DFT results

- (CH3)3SiCl adsorbed on the clean GaP(110) surface, non-dissociative adsorption, θ = 0.80 nm⁻²: HSE06-D3//r2SCAN+rVV10 (remark: the same calculation in r2SCAN+rVV10 missed its lab check) energy of adsorption, negative when adsorption is favorable -0.81 eV